According to DFT-LDA, MnVO4 (No. 63) (+1.5% uniaxial strain along [100]) has a total magnetic moment per atom of 0.3 μ_B/atom.
According to DFT (PBEsol), VNbO4 (I-4m2) (spins alternating (101) planes) has a total magnetic moment per atom of 0.0 μ_B/atom.
At the DFT (PBE) level, FeCo2S4 (No. 12) (on the lattice of FeCo2Se4) shows a total magnetic moment per atom of 0.5 μ_B/atom.
When NiPtF6 (R-3) is measured, the saturation moment per atom is 0.136 μB (LiSbF6 type, 4.2 K, magnetization vs 1/H). At the DFT-LDA level, NiPtF6 (No. 148) shows a total magnetic moment per atom of 0.2 μ_B/atom.
At the DFT-LDA level, MnVSb2Br2 (No. 6) (on the lattice of MnVAs2Br2) shows a total magnetic moment per atom of 0.1 μ_B/atom.
At the DFT (PBE) level, FeMnPtNi (P2/m) (remark: not the ground state) shows a total magnetic moment per atom of 1.4 μ_B/atom.
At the DFT-LDA level, Mn2TeSe (R-3m) shows a total magnetic moment per atom of 0.0 μ_B/atom.
According to PBE+U, K2CrF5 (No. 12) has a total magnetic moment per atom of 0.0 μ_B/atom.